We ran GGA-PBEsol on trigonal HfMoN (P3m1, #156) and found that its direction-averaged ρλ is 14.27 10⁻¹⁶ Ω m², its ρ0λ within the basal plane is 14.20 10⁻¹⁶ Ω m², its (ρλ)_c is 14.40 10⁻¹⁶ Ω m², its Poisson's ratio (Voigt–Reuss–Hill average) is 0.273, its longitudinal wave speed cL in a polycrystal is 5.880 km s⁻¹ and its isotropic aggregate VS is 3.287 km s⁻¹.
We ran GGA-PBEsol on CdZnSSe (P3m1) and found that its electron effective mass m* is 0.10 m_e.
We ran PET-OMat-S (machine-learned potential) on zinc-blende boron phosphide (F-43m, #216) ((001)-plane biaxial strain: +2.4%) and found that its strain energy Es is 14.00 meV/atom and its mean in-plane stress (negative in compression) is 7.757 GPa.
When wurtzite magnesium selenide (P6_3mc, #186) ((0001)-plane biaxial strain: -2%) is calculated with GGA-PBEsol, the ε⊥ (normal to the (0001) plane) is 1.991 %.